{"formula": "InGaZnO4 (IGZO)", "sg": "P2/m, monoclinic", "case": "Sn_Ga–Li_Zn, with its cations ordered, net spin 1 μB at charge +1 and 0 μB at charge 0", "xc": "DD-r2SCAN", "remark": "such values missed their lab check", "effective phonon energy at charge +1, +1/0 configuration coordinate [meV]": 29, "relaxation energy in charge state 0, from the equilibrium geometry of charge state +1 [eV]": 1.36, "HR factor, q = 0, starting at the q = +1 geometry": 37, "effective phonon energy at charge 0, +1/0 configuration coordinate [meV]": 33, "full width at half maximum of the emission band at 0 K for electron capture at charge +1 [eV]": 0.54}
{"formula": "GaN (gallium nitride)", "case": "V_Ga–Mg_Ga, net spin 2 μB at charge +2 and 1 μB at charge +1", "xc": "hybrid DFT (HSE06)", "remark": "the same atoms are lower as another defect; such values missed their lab check", "effective phonon energy at charge +2, +2/+1 configuration coordinate [meV]": 34, "relaxation energy in charge state +1, from the equilibrium geometry of charge state +2 [eV]": 0.62, "HR factor, q = +1, starting at the q = +2 geometry": 16, "effective phonon energy at charge +1, +2/+1 configuration coordinate [meV]": 33}
{"formula": "wurtzite ZnO", "sg": "P63mc", "case": "Cu on Zn's site, net spin 2 μB at charge +1 and 1 μB at charge 0", "xc": "DFT (r2SCAN)", "remark": "such values missed their lab check", "effective phonon energy at charge +1, +1/0 configuration coordinate [meV]": 26, "relaxation energy in charge state 0, from the equilibrium geometry of charge state +1 [eV]": 0.43, "HR factor, q = 0, starting at the q = +1 geometry": 10, "effective phonon energy at charge 0, +1/0 configuration coordinate [meV]": 31, "full width at half maximum of the emission band at 0 K for electron capture at charge +1 [eV]": 0.35}
{"formula": "m-hafnium oxide", "case": "Al_Hf–Al_Hf, net spin 1 μB at charge +1 and 0 μB at charge 0", "xc": "DFT (r2SCAN)", "remark": "the same atoms are lower as another defect; such values missed their lab check", "effective phonon energy at charge +1, +1/0 configuration coordinate [meV]": 24, "relaxation energy in charge state 0, from the equilibrium geometry of charge state +1 [eV]": 1.21, "HR factor, q = 0, starting at the q = +1 geometry": 35, "effective phonon energy at charge 0, +1/0 configuration coordinate [meV]": 29, "full width at half maximum of the emission band at 0 K for electron capture at charge +1 [eV]": 0.56}
{"formula": "monoclinic zirconia", "case": "Se_O center, on the O site with 3 Zr neighbours at a mean 2.09 Å, net spin 0 μB at charge +8 and 1 μB at charge +7", "xc": "DFT (r2SCAN)", "remark": "it has rearranged away from the named sites; one charge is never the lowest (negative U); an unsure charge correction; such values missed their lab check", "effective phonon energy at charge +8, +8/+7 configuration coordinate [meV]": 33, "relaxation energy in charge state +7, from the equilibrium geometry of charge state +8 [eV]": 1.96, "HR factor, q = +7, starting at the q = +8 geometry": 73, "effective phonon energy at charge +7, +8/+7 configuration coordinate [meV]": 24, "full width at half maximum of the emission band at 0 K for electron capture at charge +8 [eV]": 0.55}
{"formula": "HfZrO4 (HZO)", "sg": "Pc, monoclinic", "case": "O_i center, net spin 1 μB at charge +1 and 0 μB at charge 0", "xc": "DFT (r2SCAN)", "remark": "one charge is never the lowest (negative U); such values missed their lab check", "effective phonon energy at charge +1, +1/0 configuration coordinate [meV]": 27, "relaxation energy in charge state 0, from the equilibrium geometry of charge state +1 [eV]": 1.01, "HR factor, q = 0, starting at the q = +1 geometry": 25, "effective phonon energy at charge 0, +1/0 configuration coordinate [meV]": 33, "full width at half maximum of the emission band at 0 K for electron capture at charge +1 [eV]": 0.54}
{"formula": "GaAs (gallium arsenide)", "case": "V_Ga–Be_Ga, net spin 0 μB at charge 0 and 1 μB at charge -1, in a metastable form at charge -1", "xc": "DD-r2SCAN", "remark": "the same atoms are lower as another defect; the spin is unsure; may be a broken-symmetry spin state; such values missed their lab check", "effective phonon energy at charge 0, 0/-1 configuration coordinate [meV]": 10, "relaxation energy in charge state -1, from the equilibrium geometry of charge state 0 [eV]": 0.21, "HR factor, q = -1, starting at the q = 0 geometry": 17, "effective phonon energy at charge -1, 0/-1 configuration coordinate [meV]": 12, "full width at half maximum of the emission band at 0 K for electron capture at charge 0 [eV]": 0.08}
{"formula": "cubic indium oxide", "case": "Y_In center, on the In site with 6 O neighbours at a mean 2.19 Å, net spin 1 μB at charge +1 and 0 μB at charge 0", "xc": "hybrid DFT (HSE06)", "remark": "such values missed their lab check", "effective phonon energy at charge +1, +1/0 configuration coordinate [meV]": 24, "relaxation energy in charge state 0, from the equilibrium geometry of charge state +1 [eV]": 1.32, "HR factor, q = 0, starting at the q = +1 geometry": 34, "effective phonon energy at charge 0, +1/0 configuration coordinate [meV]": 36, "full width at half maximum of the emission band at 0 K for electron capture at charge +1 [eV]": 0.59}